Computed values

Q: What does HSE06+D3 give for HfSSe5SnTi (Cm, No. 8)?
A: The HfTiSnS6–HfTiSnSe6 mixing energy (Cm endmembers as reference) is -3.832 meV per atom.